formula, space group, theory, net spin moment [μ_B/atom]
CoMoSi, "P21/m, No. 11", DFT-r2SCAN, 0.00
PtAuF6, P-1, DFT-r2SCAN, 0.12